First-principles data

- orthorhombic ordered Hg0.2Zn0.8S0.8Se0.2 (Imm2), (010) face, thickness t = 7.8 Å: PBEsol surface energy γ 0.41 J m-2
- monoclinic ordered CdS0.2Te0.8 (Cm), (010) face, thickness t = 9.0 Å: r2SCAN+D4 (remark: doubtful: it includes the strain energy of another functional's geometry) surface energy γ 0.35 J m-2
- orthorhombic Pd4Cd4Ag (Imm2): MACE-MPA-0 (machine-learned potential) formation energy from the elements -0.28 eV atom⁻¹
- monoclinic ordered SnS0.25Se1.75 (Cm), nanosheet, number of layers: 1: HSE06+D3(BJ) (remark: doubtful) E_vac − E_CBM 5.03 eV
- Ta2Se (P4/nmm), Cd substituting for Ta (13-fold site), 1 in 16: rVV10 mean density of states in a window of roughly ±0.4 eV centred on EF 0.483 states/eV per atom
- orthorhombic Cu2SiS3 (Cmc21): HSE06 orientationally averaged effective hole mass (harmonic average) 0.733 mₑ
- cubic SrCaSi (F-43m), neutral Ca antisite on the Sr site, 24-atom supercell: HSE03 calculated largest energy gap near the Fermi level 0.717 eV, calculated HOMO-LUMO energy gap ΔEHL 0.717 eV
- cubic Fr2TaCl6 (Fm-3m), Br substitutional on Cl, sublattice concentration 1/24: HSE03 (remark: doubtful: the cell isn't fully relaxed) mean density of states in a window of roughly ±0.4 eV centred on EF 0.707 states/eV per atom
- Rh5SiGe2 (Pmc21): SCAN (remark: doubtful: it includes the strain energy of another functional's geometry) formation energy from the elements -0.61 eV atom⁻¹
- C3NH5Br (P-1), sheet, 1 layer: optPBE-vdW E_vac − E_CBM 3.26 eV
- triclinic Zn5HgSe6 (P1): rev-vdW-DF2 mean interatomic distance between zinc and its 2 nearest neighbouring atoms 2.485 Å
- Mg2MnPd3 (P-3m1): PBEsol (remark: not the ground state) elastic tensor component C44 14.94 GPa, largest atomic spin magnetic moment 3.944 μB